Sn₂OF₅ [C2/m, monoclinic] / r2SCAN shifted to the HSE06 gap / 589 nm refractive index along an indicatrix axis inclined at 16° to a: 1.67 / refractive index n along [010] at λ = 589 nm: 1.72 / n (λ = 589 nm, E at 10° to c): 1.74
BiMgFeO5 [P21/c] / r2SCAN+U / number of electrons in occupied 6s states per Bi atom: 1.0 / DOS-weighted average of E − E_VBM over occupied Bi 6s states: -9.16 eV / number of electrons in occupied 6p states per Bi atom: 1.1 / DOS-weighted average of E − E_VBM over occupied Bi 6p states: -4.23 eV / number of electrons in occupied 3d states per Fe atom: 5.7 / DOS-weighted average of E − E_VBM over occupied Fe 3d states: -5.42 eV
α-Rh₂As / r²SCAN / λ at the reflectance dip: 440 nm / minimum reflectance of the dip: 38 %
KGe2N3 [Cmc21] / r²SCAN / calculated band gap: 2.29 eV